{"formula": "Sc4MgHfOs4", "sg": "P4/m", "xc": "GGA-PBEsol", "total magnetic moment per atom [Bohr magnetons per atom]": 0.0}
{"formula": "Heusler Co2MnGe", "xc": "r²SCAN", "crystallographic density Dx [g/cm³]": 8.87, "formation energy ΔEcp relative to the most competing phases [meV/atom]": -44, "cohesive energy [eV atom⁻¹]": 4.41, "density of states at the Fermi energy [per eV per atom]": 0.31}
{"formula": "W3Ge", "sg": "Pm-3n", "xc": "r²SCAN", "cell volume per atom [Å^3/atom]": 15}
{"formula": "LiTaSe2", "sg": "R3m", "case": "temperature: 300", "xc": "r2SCAN+rVV10", "LTC in the direction of easiest heat flow at 300 K from the phonon Boltzmann equation at the r2SCAN level [W m-1 K-1]": 10.32, "isotopically pure average lattice thermal conductivity at 300 K (r2SCAN, BTE) [W m-1 K-1]": 8.11, "Γ_4ph/Γ_total of heat-carrying phonons at 300 K (r2SCAN, BTE) [%]": 8.3, "Λ at κ_cum/κL = 0.5 (r2SCAN phonon BTE, 300 K) [nm]": 34.4, "aa component of the lattice thermal conductivity tensor at 300 K (BTE with r2SCAN force constants) [W m-1 K-1]": 10.32, "κL along b at 300 K (r2SCAN, phonon BTE) [W m-1 K-1]": 10.32}
{"formula": "ZnHfN2(01-12)", "sg": "P3m1", "xc": "r²SCAN", "E_surf [J/m²]": 1.5}
{"formula": "Rb2CdGeS4(1 0 1)", "sg": "Pca2_1", "xc": "r2SCAN+rVV10", "remark": "perhaps lowered by a distortion", "E_surf [J/m²]": 0.5}
{"formula": "Sr8Mn7O22", "sg": "Cmce", "case": "temperature: 300", "xc": "r2SCAN+U", "Γ_4ph/Γ_total of heat-carrying phonons at 300 K (r2SCAN+U, BTE) [%]": 10.3, "MFP above which phonons contribute half of κL at 300 K from the Boltzmann transport equation with r²SCAN+U [nm]": 5.9}
{"formula": "HoAuS2", "sg": "R-3m", "xc": "r2SCAN+rVV10", "E_form [eV atom⁻¹]": -1.5}
{"formula": "BiScTe3", "sg": "C2/c", "case": "temperature: 600, bands: hse06, carriers: holes, doping: 19", "xc": "AMSET without the carriers' screening of phonons (r2SCAN's bands fitted to HSE06's, with spin-orbit coupling)", "AMSET thermopower at 600 K for 10¹⁹ cm⁻³ hole doping [μV K⁻¹]": 430, "p-type PF_max (AMSET, 600 K) [μW/(cm K²)]": 8.1, "(S²σ)_max for hole doping along the highest-PF axis (AMSET, T = 600 K) [μW/(cm K²)]": 9.6, "p-type power factor anisotropy at 600 K (AMSET, best-axis peak over worst-axis value at the same doping)": 1.5, "ZT_max (p-type, T = 600 K, κph assumed)": 0.36}
{"formula": "Be4SeO7", "sg": "F-43m", "xc": "r²SCAN", "cell volume per atom [Å^3/atom]": 8}
{"formula": "KHg2AlTe4", "sg": "C2221", "case": "(010) surface", "xc": "r²SCAN", "E_surf [J/m²]": 0.1}
{"formula": "Ca2PbS3", "sg": "Cmcm", "xc": "r2SCAN+rVV10", "shear modulus μ [GPa]": 37, "modulus of elasticity in tension [GPa]": 94}
{"formula": "ZrTi3(1 0 1)", "sg": "Pmmn", "xc": "r²SCAN", "E_surf [J/m²]": 2.0}
{"formula": "strontium metatantalate (SrTa2O6)", "sg": "Pnma", "xc": "HSE", "computed lowest direct bandgap [eV]": 4.86, "experiment": "band gap 4.4 eV (orthorhombic)"}
{"formula": "GaSiTe", "sg": "R-3m", "xc": "r2SCAN+rVV10", "cell volume per atom [Å^3/atom]": 27}
{"formula": "CuMgVO4(OH)", "sg": "P2_12_12_1", "xc": "HSE", "computed bandgap [eV]": 3.8}
{"formula": "Na2Ta3S6", "sg": "P-62m", "xc": "r²SCAN", "cell volume per atom [Å^3/atom]": 19}
{"formula": "BaCaNb2O6", "sg": "Pmn2_1", "xc": "r²SCAN", "reflectance contrast between polarisations at 633 nm [points]": 9, "color coordinate difference a* − b*": 36}
{"formula": "K8LiTe", "sg": "P-3m1", "xc": "r²SCAN", "shear modulus μ [GPa]": 2, "modulus of elasticity in tension [GPa]": 6}
{"formula": "CsHf2Zr4Si3Te6", "sg": "C2/m", "xc": "r²SCAN", "E_form [eV atom⁻¹]": -1.0}
{"formula": "LiMg4Au3Al4O12", "sg": "C2/m", "xc": "r2SCAN+rVV10", "total magnetic moment per atom [Bohr magnetons per atom]": 0.0}
{"formula": "germanium monosulfide (GeS)", "sg": "R-3m", "case": "temperature: 300, bands: hse06, carriers: holes, doping: 19", "xc": "AMSET without the carriers' screening of phonons (r2SCAN's bands fitted to HSE06's, with spin-orbit coupling)", "AMSET thermopower at 300 K for 10¹⁹ cm⁻³ hole doping [μV K⁻¹]": 307, "p-type PF_max (AMSET, 300 K) [μW/(cm K²)]": 11.4, "(S²σ)_max for hole doping along the highest-PF axis (AMSET, T = 300 K) [μW/(cm K²)]": 12.5, "p-type power factor anisotropy at 300 K (AMSET, best-axis peak over worst-axis value at the same doping)": 1.4, "ZT_max (p-type, T = 300 K, κph assumed)": 0.27}
{"formula": "LiGe", "sg": "Imma", "xc": "r²SCAN", "E_form [eV atom⁻¹]": -0.2}
{"formula": "BeGaAsTe", "sg": "P3m1", "xc": "HSE", "minimum vertical separation between the two lowest conduction bands near the CBM (HSE06, up to 5 eV) [eV]": 0.46}
{"formula": "Fe3Pd", "sg": "Pm-3n", "xc": "GGA-PBEsol", "phonon-limited resistivity along the most conductive direction at 300 K [μΩ cm]": 5.11, "mean spin polarisation of the phonon-limited current [%]": 97, "magnitude of the mean phonon-limited current spin polarization [%]": 97, "phonon-limited current spin polarization P, maximized over direction [%]": 97}
{"formula": "Ge3SiH4", "sg": "P3m1", "xc": "r2SCAN+rVV10", "shear modulus μ [GPa]": 20, "modulus of elasticity in tension [GPa]": 46}
{"formula": "Pb3HgTi4O12", "sg": "I4mm", "xc": "r²SCAN", "E_form [eV atom⁻¹]": -2.4}
{"formula": "AcTaO4", "sg": "P21/c", "xc": "r²SCAN", "bulk modulus K [GPa]": 130}
{"formula": "KCoO2", "sg": "R-3m", "xc": "r2SCAN+U", "E_form [eV atom⁻¹]": -1.4}
{"formula": "V2B2N2(BF4)F3", "sg": "P-6c2", "xc": "r2SCAN+U+rVV10", "bulk modulus K [GPa]": 45}
{"formula": "K2PtH4", "sg": "P4/mmm", "xc": "r²SCAN", "crystallographic density Dx [g/cm³]": 3.69, "formation energy ΔEcp relative to the most competing phases [meV/atom]": 16, "cohesive energy [eV atom⁻¹]": 2.86}
{"formula": "Mg3GeSbN5", "sg": "P21", "xc": "r2SCAN+rVV10 with the gap of HSE06, with independent particles", "extinction coefficient k of the film at 193 nm": 0.77, "refractive index n of the film at 193 nm": 2.55}